First-principles data

At the r2SCAN meta-GGA level, Sm<sub>4</sub>O<sub>4</sub>Se<sub>3</sub> (Amm2) shows a D<sub>calc</sub> of 7.07 g/cm3 and an energy above the convex hull of competing phases of -14 meV/atom. As measured, Sm4O4Se3 (phase not stated) has a density of 7.22 g/cm³ (X-ray density).
According to rev-vdW-DF2, NH3OF4 (R3) has a D<sub>calc</sub> of 1.47 g/cm3 and an energy above the convex hull of competing phases of 0 meV/atom.